First-principles data

Q: What does LDA give for Al-substituted m-phase HfO2 (P21/c) with an Al cation fraction of 6.25% and a compensating O-vacancy fraction of 1.56% (film constrained in plane to the (111) net of the polar phase, biaxially strained by 0%, own lowest-energy orientation, alloy modeled by one Hf30Al2O63 SQS) (remark: not checked against measurements; the monoclinic phase is strongly distorted)?
A: The total energy relative to the ferroelectric orthorhombic (Pca2_1) film is 29.9 meV per formula unit.

Q: What does HSE06 on r2SCAN+rVV10 geometries give for vacancy-compensated Ca-doped Pca2₁ Hf0.5Zr0.5O2, Ca on 3.12% of cation sites and vacancies on 1.56% of O sites (film constrained in plane to the (111) net of the polar phase, biaxially strained by -1%, own lowest-energy orientation, alloy modeled by one Zr16Hf15CaO63 SQS) (remark: not checked against measurements)?
A: The total energy relative to the ferroelectric orthorhombic (Pca2_1) film is 0.0 meV per formula unit.

Q: What does r2SCAN give for antipolar orthorhombic (Pbca) Hf0.5Zr0.5O2 with Ce on 6.25% of the cation sites (clamped to the polar phase's (001) plane at -3% biaxial strain, in its own lowest orientation, one quasi-random Hf15Zr15Ce2O64 cell) (remark: not checked against measurements)?
A: The total energy relative to the ferroelectric orthorhombic (Pca2_1) film is -80.4 meV per formula unit.

Q: What does RPA@r2SCAN on r2SCAN+rVV10 geometries give for ZrO2, polar orthorhombic phase (Pca21) (polar-phase (001) in-plane lattice, ε_∥ = -3%, this phase in its lowest-energy epitaxial orientation) (remark: not checked against measurements)?
A: The total energy relative to the ferroelectric orthorhombic (Pca2_1) film is -54.9 meV per formula unit.

Task: estimate the HSE06 on r2SCAN+rVV10 geometries result for La-doped, O-deficient tetragonal Hf0.5Zr0.5O2 (P42/nmc) with La on 6.25% of cation sites and compensating vacancies on 1.56% of O sites (film constrained in plane to the (111) net of the polar phase, biaxially strained by -1%, own lowest-energy orientation, alloy modeled by one Hf15Zr15La2O63 SQS) (remark: the same calculation in r2SCAN+rVV10 missed its lab check; the tetragonal cell is distorted, and is tetragonal only on average).
Answer: total energy relative to the ferroelectric orthorhombic (Pca2_1) film 4.3 meV per formula unit

Task: estimate the PBEsol result for Ba-doped, O-deficient tetragonal ZrO2 (P42/nmc) with Ba on 3.12% of cation sites and compensating vacancies on 1.56% of O sites (film constrained in plane to the (001) net of the polar phase, biaxially strained by -1%, own lowest-energy orientation, alloy modeled by one Zr31BaO63 SQS) (remark: the same calculation in r2SCAN+rVV10 missed its lab check).
Answer: total energy relative to the ferroelectric orthorhombic (Pca2_1) film 28.1 meV per formula unit

Task: estimate the LDA result for Ga-doped, O-deficient tetragonal Hf0.5Zr0.5O2 (P42/nmc) with Ga on 6.25% of cation sites and compensating vacancies on 1.56% of O sites (film constrained in plane to the (001) net of the polar phase, biaxially strained by -3%, own lowest-energy orientation, alloy modeled by one Hf15Zr15Ga2O63 SQS) (remark: the same calculation in r2SCAN+rVV10 missed its lab check).
Answer: total energy relative to the ferroelectric orthorhombic (Pca2_1) film -33.9 meV per formula unit

Q: What does r2SCAN+rVV10 give for vacancy-compensated Al-doped Pca2₁ Hf0.5Zr0.5O2, Al on 6.25% of cation sites and vacancies on 1.56% of O sites (film constrained in plane to the (001) net of the polar phase, biaxially strained by 0%, own lowest-energy orientation, alloy modeled by one Hf15Zr15Al2O63 SQS) (remark: not checked against measurements)?
A: The total energy relative to the ferroelectric orthorhombic (Pca2_1) film is 0.0 meV per formula unit.

Q: What does LDA give for monoclinic (P21/c) HfO2 with Sr on 3.12% of the cation sites and compensating vacancies on 1.56% of the O sites (clamped to the polar phase's (111) plane at +1% biaxial strain, in its own lowest orientation, one quasi-random Hf31SrO63 cell) (remark: not checked against measurements)?
A: The total energy relative to the ferroelectric orthorhombic (Pca2_1) film is 28.5 meV per formula unit.

Task: estimate the HSE06 on r2SCAN+rVV10 geometries result for monoclinic Hf0.5Zr0.5O2 (P21/c) alloyed with Ge at 6.25% of the metal sites (film constrained in plane to the (001) net of the polar phase, biaxially strained by -2%, own lowest-energy orientation, alloy modeled by one Hf15Zr15Ge2O64 SQS) (remark: not checked against measurements).
Answer: total energy relative to the ferroelectric orthorhombic (Pca2_1) film -55.0 meV per formula unit

Task: estimate the HSE06 on r2SCAN+rVV10 geometries result for antipolar orthorhombic (Pbca) ZrO2 with Al on 6.25% of the cation sites and compensating vacancies on 1.56% of the O sites (clamped to the polar phase's (001) plane at +2% biaxial strain, in its own lowest orientation, one quasi-random Zr30Al2O63 cell) (remark: not checked against measurements; the polar phase is strongly distorted).
Answer: total energy relative to the ferroelectric orthorhombic (Pca2_1) film 19.7 meV per formula unit

Q: What does HSE06 on r2SCAN+rVV10 geometries give for ZrO2:Ge (Pca2₁, Ge on 6.25% of cation sites) (film constrained in plane to the (111) net of the polar phase, biaxially strained by +2%, own lowest-energy orientation, alloy modeled by one Zr30Ge2O64 SQS) (remark: not checked against measurements; the polar phase is strongly distorted; the best-oriented polar phase is strongly distorted)?
A: The total energy relative to the ferroelectric orthorhombic (Pca2_1) film is 0.0 meV per formula unit.

Task: estimate the LDA result for the monoclinic polymorph of Hf0.5Zr0.5O2 (space group P21/c) (film constrained in plane to the (001) net of the polar phase, biaxially strained by +2%, own lowest-energy orientation, alloy modeled by one Hf16Zr16O64 SQS) (remark: not checked against measurements).
Answer: total energy relative to the ferroelectric orthorhombic (Pca2_1) film -76.8 meV per formula unit

Q: What does HSE06 on r2SCAN+rVV10 geometries give for orthorhombic antipolar HfO2 (space group No. 61, Pbca) containing titanium on 6.25% of its cation sites (film constrained in plane to the (001) net of the polar phase, biaxially strained by -2%, own lowest-energy orientation, alloy modeled by one Hf30Ti2O64 SQS) (remark: not checked against measurements)?
A: The total energy relative to the ferroelectric orthorhombic (Pca2_1) film is -49.1 meV per formula unit.

Q: What does LDA give for HfO2:Ce (Pca2₁, Ce on 6.25% of cation sites) (film constrained in plane to the (111) net of the polar phase, biaxially strained by -3%, own lowest-energy orientation, alloy modeled by one Hf30Ce2O64 SQS) (remark: not checked against measurements)?
A: The total energy relative to the ferroelectric orthorhombic (Pca2_1) film is -0.7 meV per formula unit.

Task: estimate the r2SCAN+rVV10 result for Mg-substituted m-phase ZrO2 (P21/c) with a Mg cation fraction of 3.12% and a compensating O-vacancy fraction of 1.56% (film constrained in plane to the (001) net of the polar phase, biaxially strained by 0%, own lowest-energy orientation, alloy modeled by one Zr31MgO63 SQS) (remark: not checked against measurements).
Answer: total energy relative to the ferroelectric orthorhombic (Pca2_1) film -28.0 meV per formula unit

Q: What does HSE06 on r2SCAN+rVV10 geometries give for vacancy-compensated Mg-doped Pca2₁ HfO2, Mg on 3.12% of cation sites and vacancies on 1.56% of O sites (film constrained in plane to the (001) net of the polar phase, biaxially strained by +1%, own lowest-energy orientation, alloy modeled by one Hf31MgO63 SQS) (remark: not checked against measurements)?
A: The total energy relative to the ferroelectric orthorhombic (Pca2_1) film is -2.8 meV per formula unit.

Task: estimate the LDA result for tetragonal (P42/nmc) Hf0.5Zr0.5O2 with Ti on 6.25% of the cation sites (clamped to the polar phase's (111) plane at -2% biaxial strain, in its own lowest orientation, one quasi-random Hf15Zr15Ti2O64 cell) (remark: the same calculation in r2SCAN+rVV10 missed its lab check; the tetragonal cell is distorted, and is tetragonal only on average).
Answer: total energy relative to the ferroelectric orthorhombic (Pca2_1) film 3.9 meV per formula unit

Task: estimate the r2SCAN+rVV10 result for orthorhombic antipolar HfO2 (space group No. 61, Pbca) containing silicon on 6.25% of its cation sites (film constrained in plane to the (111) net of the polar phase, biaxially strained by -2%, own lowest-energy orientation, alloy modeled by one Hf30Si2O64 SQS) (remark: not checked against measurements).
Answer: total energy relative to the ferroelectric orthorhombic (Pca2_1) film -1.4 meV per formula unit

Task: estimate the HSE06 on r2SCAN+rVV10 geometries result for monoclinic (P21/c) HfO2 with Ba on 3.12% of the cation sites and compensating vacancies on 1.56% of the O sites (clamped to the polar phase's (001) plane at +2% biaxial strain, in its own lowest orientation, one quasi-random Hf31BaO63 cell) (remark: not checked against measurements).
Answer: total energy relative to the ferroelectric orthorhombic (Pca2_1) film -69.9 meV per formula unit

Task: estimate the HSE06 on r2SCAN+rVV10 geometries result for antipolar Pbca-ZrO2 with 6.25% of the host cations replaced by yttrium and 1.56% of the oxygen sites left vacant to compensate (film constrained in plane to the (111) net of the polar phase, biaxially strained by -2%, own lowest-energy orientation, alloy modeled by one Zr30Y2O63 SQS) (remark: not checked against measurements).
Answer: total energy relative to the ferroelectric orthorhombic (Pca2_1) film -3.6 meV per formula unit

Q: What does PBEsol give for HfO2, polar orthorhombic phase (Pca21) (polar-phase (011) in-plane lattice, ε_∥ = 0%, this phase in its lowest-energy epitaxial orientation) (remark: not checked against measurements)?
A: The total energy relative to the ferroelectric orthorhombic (Pca2_1) film is 0.0 meV per formula unit.

Task: estimate the r2SCAN+rVV10 result for Ce-doped t-ZrO2 (P42/nmc, 6.25% Ce on cation sites) (film constrained in plane to the (001) net of the polar phase, biaxially strained by -1%, own lowest-energy orientation, alloy modeled by one Zr30Ce2O64 SQS) (remark: this method missed its lab check).
Answer: total energy relative to the ferroelectric orthorhombic (Pca2_1) film 14.6 meV per formula unit

Q: What does PBEsol give for vacancy-compensated Y-doped Pca2₁ Hf0.5Zr0.5O2, Y on 6.25% of cation sites and vacancies on 1.56% of O sites (film constrained in plane to the (001) net of the polar phase, biaxially strained by 0%, own lowest-energy orientation, alloy modeled by one Hf15Zr15Y2O63 SQS) (remark: not checked against measurements)?
A: The total energy relative to the ferroelectric orthorhombic (Pca2_1) film is 0.0 meV per formula unit.

Q: What does PBEsol give for antipolar orthorhombic (Pbca) ZrO2 with Ca on 3.12% of the cation sites and compensating vacancies on 1.56% of the O sites (clamped to the polar phase's (001) plane at +3% biaxial strain, in its own lowest orientation, one quasi-random Zr31CaO63 cell) (remark: not checked against measurements)?
A: The total energy relative to the ferroelectric orthorhombic (Pca2_1) film is -26.2 meV per formula unit.

Task: estimate the PBEsol result for tetragonal (P42/nmc) Hf0.5Zr0.5O2 with Mg on 3.12% of the cation sites and compensating vacancies on 1.56% of the O sites (clamped to the polar phase's (111) plane at +2% biaxial strain, in its own lowest orientation, one quasi-random Zr16Hf15MgO63 cell) (remark: the same calculation in r2SCAN+rVV10 missed its lab check; the tetragonal cell is distorted, and is tetragonal only on average).
Answer: total energy relative to the ferroelectric orthorhombic (Pca2_1) film 10.4 meV per formula unit

Task: estimate the PBEsol result for yttrium and niobium co-doped tetragonal-phase ZrO2 (P42/nmc), at 6.25% and 6.25% of cation sites, respectively (film constrained in plane to the (001) net of the polar phase, biaxially strained by -2%, own lowest-energy orientation, alloy modeled by one Zr28Y2Nb2O64 SQS) (remark: the same calculation in r2SCAN+rVV10 missed its lab check).
Answer: total energy relative to the ferroelectric orthorhombic (Pca2_1) film -0.8 meV per formula unit

Q: What does LDA give for orthorhombic antipolar ZrO2 (space group No. 61, Pbca) containing silicon on 6.25% of its cation sites (film constrained in plane to the (001) net of the polar phase, biaxially strained by -3%, own lowest-energy orientation, alloy modeled by one Zr30Si2O64 SQS) (remark: not checked against measurements)?
A: The total energy relative to the ferroelectric orthorhombic (Pca2_1) film is -32.5 meV per formula unit.

Q: What does LDA give for antipolar Pbca-ZrO2 with 6.25% of the host cations replaced by gadolinium and 1.56% of the oxygen sites left vacant to compensate (film constrained in plane to the (111) net of the polar phase, biaxially strained by 0%, own lowest-energy orientation, alloy modeled by one Zr30Gd2O63 SQS) (remark: not checked against measurements)?
A: The total energy relative to the ferroelectric orthorhombic (Pca2_1) film is -7.5 meV per formula unit.

Q: What does LDA give for vacancy-compensated Sr-doped Pca2₁ ZrO2, Sr on 3.12% of cation sites and vacancies on 1.56% of O sites (film constrained in plane to the (001) net of the polar phase, biaxially strained by +3%, own lowest-energy orientation, alloy modeled by one Zr31SrO63 SQS) (remark: not checked against measurements)?
A: The total energy relative to the ferroelectric orthorhombic (Pca2_1) film is -23.3 meV per formula unit.

Q: What does HSE06 on r2SCAN+rVV10 geometries give for antipolar orthorhombic (Pbca) ZrO2 with Ti on 6.25% of the cation sites (clamped to the polar phase's (111) plane at +3% biaxial strain, in its own lowest orientation, one quasi-random Zr30Ti2O64 cell) (remark: not checked against measurements; the polar phase is strongly distorted)?
A: The total energy relative to the ferroelectric orthorhombic (Pca2_1) film is 46.9 meV per formula unit.

Task: estimate the PBEsol result for polar orthorhombic (Pca21) Hf0.5Zr0.5O2 with Sc on 6.25% of the cation sites and compensating vacancies on 1.56% of the O sites (clamped to the polar phase's (111) plane at +1% biaxial strain, in its own lowest orientation, one quasi-random Hf15Zr15Sc2O63 cell) (remark: not checked against measurements).
Answer: total energy relative to the ferroelectric orthorhombic (Pca2_1) film 0.0 meV per formula unit